First-principles data

Within DFT-PBEsol, tetragonal EuSi$_2$ [I4$_1$/amd] (remark: without LO-TO splitting) is found to have a top zone-centre optical mode of 474 cm^-1.
trigonal CoNi$_4$Al$_5$ [P3m1] ((0001) plane strained biaxially by -2.4%) was studied in DFT-PBEsol, where its lattice parameter a equals 2.646 Å, its c-axis lattice parameter equals 19.91 Å, its density equals 5.893 g/cm3, its mean nearest-neighbour (NN) spacing equals 2.420 Å, its shortest Al nearest-neighbour distance equals 2.403 Å and its largest Al–ligand distance in the first coordination shell equals 2.814 Å.
Within DFT (LDA), rhombohedral Hf$_3$Te$_2$Se [R32] is found to have an arithmetic mean of the Voigt and Reuss shear moduli of 72.66 GPa, a Young's modulus (Voigt–Reuss–Hill average) of 183.7 GPa, a single-crystal elastic constant C11 of 181.2 GPa, a single-crystal elastic constant C12 of 80.29 GPa, a single-crystal elastic constant C13 of 108.7 GPa and a single-crystal elastic constant C33 of 233.4 GPa.
Within DFT (r2SCAN), monoclinic MoW$_6$ [C2/m] (P = 6 GPa) is found to have a largest W–ligand distance in the first coordination shell of 2.734 Å and a dilatation ΔV/V of -1.824 %.
Within r2SCAN+rVV10, monoclinic Nb$_3$WTe$_2$S$_2$Se$_4$ [Pm] is found to have a mean bond length between the Nb site and its 6 nearest neighbours of 2.593 Å.
Within DFT (r2SCAN), tetragonal Ba$_4$Co$_4$SiGe$_3$ [I4mm] ((001) plane strained biaxially by -0.5%) is found to have a V/N of 26.8 Å^3/atom.
rhombohedral Ga$_3$AsTe$_3$ [R3m] (P = 6 GPa) was studied in hybrid DFT (HSE06), where its theoretical bandgap energy equals 0.00 eV.
orthorhombic SnGe$_2$Pb$_2$ [Imm2] was studied in LAK (remark: doubtful: it includes the strain energy of another functional's geometry), where its ΔH$_f$ equals 0.18 eV per atom.